Calculated properties

Formula	Space group	Functional	Remark	E$_{form}$ [eV atom⁻¹]
Mo$_{8}$Nb	I4/mmm	hybrid DFT (HSE06)	-	-0.05
Ta2PtPd4	C2/m	DFT (LDA)	doubtful: it includes the strain energy of another functional's geometry	-0.53
BiNbO4	P-1	DFT (r2SCAN)	-	-2.35
Cd3Zn2Te5	Cm	DFT-PBEsol	-	-0.38
SnPbSi4CGe5	R3	PET-OMat-S (machine-learned potential)	-	0.30
In$_{4}$Pd$_{3}$NiSr$_{4}$	Pm	SevenNet-l3i5 (machine-learned potential)	-	-0.56
Cu$_{2}$YMg	Fm$\bar{3}$m	r2SCAN+D3(BJ)+SOC	-	-0.17
SnAl$_{2}$Te	I$\bar{4}$2d	DFT (r2SCAN)	-	-0.16